Task: estimate the DFT-r2SCAN result for ordered Ga0.75Al0.25Sb (space group P3m1).
Answer: calculated energy gap 0.43 eV